We ran rev-vdW-DF2 on Cl loss from adsorbed NiCl2 to give NiCl* and Cl* on the Al/Ni termination of NiAl(110) after preadsorption of 7.5 CH3/nm² (periodic surface cell of 0.94 square nanometres) (remark: the layer has a lower arrangement that the search missed; the saddle has no imaginary mode on a rigid slab; the layer rearranges into a higher form than its reference, and a lower one may exist; the barrier may be too low, as DFT didn't follow the whole path) and found that its Ni-Cl distance in the transition state (breaking bond) is 2.86 Å, its net Bader charge on the adsorbate in the transition state is -1.51 e and its zero-point correction to the forward barrier is -0.02 eV.